Simulation summary

## a-TiO2 with an OH site density of 4.1 sites/nm², reaction O-H* + Ru(cymene)(chd) → O-Ru(cymene)(chd·H)* (Ru(cymene)(chd) = (1,3-cyclohexadiene)(p-cymene)ruthenium), 1.46 nm² surface unit cell, gas-phase pressure of 10 Pa
transition-state theory on r2SCAN+rVV10 results
remark: this method missed its lab check on sticking probabilities; a lower path may exist; one patch of a glass that a learned potential made; the product can fall back, so it assumes a further step that takes 1 s
lg(r_net / s⁻¹) per site, competing pathways excluded, T = 150 °C: 3.3
lg(r_net / s⁻¹) per site, competing pathways excluded, T = 250 °C: -0.3
lg(r_net / s⁻¹) per site, competing pathways excluded, T = 350 °C: -2.9
lg(r_net / s⁻¹) per site, competing pathways excluded, T = 450 °C: -4.7

## bare (0001)-oriented β-Si3N4 surface, C atom (bonded to H and 2 C, and to N of the surface) of intact adsorbed RuCp2, at a coverage of 0.67/nm²
HSE06 ΔSCF on r2SCAN+rVV10 geometries results
remark: not checked against measurements; the surface is metastable, as it has a lower form; partly dissociated, with a bond stretched by over 18%
core-level C 1s binding-energy shift (relative to C bonded to H, 2 C and Ru in gaseous RuCp2): 1.41 eV

## wurtzite GaN, Ir_Ga center, defect charge +2, conc. 1E20 cm-3, w/o free-carrier scattering, directional avg.
HSE06 (partly with r2SCAN force constants) + T-matrix and Boltzmann transport results
remark: the same calculation in r2SCAN missed its lab check on dopants that give free carriers; the defect's scattering is probably a little low; from a small supercell, whose images affect the defect strongly
relative lowering of the 300 K lattice thermal conductivity: 63 %
increase in thermal resistivity at 300 K: 7.3 m K/kW

## substitutional As at a site 3.1 Å below the W(100) surface
RPBE on rescaled rev-vdW-DF2 geometries results
remark: the same calculation in rev-vdW-DF2 missed its lab check on pure metals
formation energy of substitutional As at the W site relative to AsH3(g) − 3/2 H2(g) and W(s): 1.28 eV
impurity segregation energy, E(this site) − E(same site type 4.6 Å deep): -0.54 eV

## surface obtained from the bare (111) face of bixbyite-structured In2O3 by exchanging 1.7 O per nm² for 2 Cl apiece, in-plane supercell area: 1.78 nm2
r2SCAN+rVV10 results
pre-modification mean Bader charge of surface In that becomes bonded to 1 added Cl: 1.92 e
mean Bader charge of surface In bonded to 1 added Cl, after modification: 1.93 e
average backbond length to O before the modification for surface In bound to 1 of the added Cl (intact backbonds only): 2.196 Å
mean In–O back-bond length after modification, intact back bonds of surface In bonded to 1 added Cl: 2.186 Å

## clean (0001) surface of Ru, reaction TiCl2* → TiCl* + Cl* (further dissociation; following TiCl4 → TiCl3* + Cl* and then TiCl3* → TiCl2* + Cl*; the grafted Ti is bonded to four Ru of the surface), 1.01 nm² simulation cell
rev-vdW-DF2//r2SCAN+rVV10 results
remark: not checked against measurements
forward activation energy: 0.69 eV
reverse barrier: 0.02 eV

## P21/c ZrO2 with 6.25% of the cations replaced by Si, on a (111) polar-phase template at -1% epitaxial strain, in its own energetically favored orientation, one Zr30Si2O64 quasirandom configuration
r2SCAN+rVV10 results
remark: the monoclinic phase is strongly distorted
cell volume divided by the number of cation sites: 35.18 Å³
mean biaxial stress (tension positive): 1.2 GPa

## the gas-phase dissociation Ru(dmpd)2 → Ru(dmpd) + dmpd, dmpd: 2,4-dimethylpentadienyl
PBE0-D3(BJ)//ωB97X-D3(BJ) results
remark: not checked against measurements
bond cleavage energy at 0 K: 4.59 eV

## baddeleyite-type HfO2, Ti_i center
r2SCAN with HSE06 band edges results
remark: a lower state may be missing; less sure for a partly filled d or f shell; an unsure finite-size correction; the host's gap may be too narrow
(+4/+3) thermodynamic transition level above the valence band edge: 2.29 eV
(+4/+3) thermodynamic transition level below the conduction band edge: 3.40 eV
(+3/+2) thermodynamic transition level above the valence band edge: 3.12 eV
(+3/+2) thermodynamic transition level below the conduction band edge: 2.57 eV

## gas-phase electron–SnHBr3 collision process yielding the SnHBr2⁺ fragment ion, a neutral Br atom and 2 free electrons
r2SCAN-D4//ωB97X-D3(BJ) results
remark: not checked against measurements
thermodynamic threshold energy at 0 K: 11.16 eV

## Al(C2H5)2* + IrF6* -> Al(C2H5)2F* + IrF5* on Al/Ir-terminated IrAl (110)
harmonic transition-state theory on r2SCAN+rVV10//rev-vdW-DF2 results
remark: the same calculation in rev-vdW-DF2 missed its lab check on barriers
base-10 logarithm of the per-site reverse rate constant in s⁻¹ at 300 °C and unit coverages: -13.4

## an O vacancy with added N near the interface of amorphous Al2O3 on amorphous InGaZnO4, 5.1 Å into the amorphous Al2O3 from interface 1
HSE06 hybrid DFT results
remark: one site in one model
net spin polarization N↑ − N↓ in charge state 0: 1 μ_B
shortest interatomic distance from the N atom to a bonded neighbour, Al, charge state 0: 1.845 Å
IAO atomic charge of N for the defect in charge state 0: -0.77 e
largest Hirshfeld-projected spin on any one atom, an N atom, charge state 0: 0.71 μ_B

## wurtzite Al0.83Sc0.17N with Y on 12.5% of the cation sites, stress-free, one quasi-random Al34Sc8Y6N48 cell
DFT (PBEsol) results
remark: not checked against measurements
a lattice parameter: 3.284 Å
lattice constant c: 5.032 Å

## hydroxylated (001) surface of monoclinic ZrO2, bearing 7.5 bridging OH groups per square nanometre, reaction O-Hf(NEtMe)3* + H2O → O-Hf(NEtMe)2(OH)* + HNEtMe (co-reactant's ligand exchange; following O-H* + Hf(NEtMe)4 → O-Hf(NEtMe)3* + HNEtMe; the grafted Hf is bonded to two O and one OH of the surface), 1.07 nm² simulation cell
r2SCAN+rVV10 results
remark: this method missed its lab check on barriers; a higher saddle may lie on the way; the barrier may be largely the molecule's release from another site
energy barrier measured from the adsorbed state: 0.78 eV
energy of the transition state above the separated reactants: -0.18 eV
backward barrier from the adsorbed products: 1.14 eV

## gaseous ReO, name: rhenium monoxide
B2GP-PLYP-D3(BJ)//ωB97X-D3(BJ) results
remark: a ground state's spin is unsure; lacks the spin-orbit correction
electronic energy difference (sextet minus quartet): 0.18 eV

## Ce-doped antipolar orthorhombic Pbca HfO2 with 18.8% of the cation sites occupied by Ce, σ = 0, single SQS configuration, Hf26Ce6O64
DFT-LDA results
remark: not checked against measurements
relative energy (polar Pca2_1 phase = 0): -4.6 meV per formula unit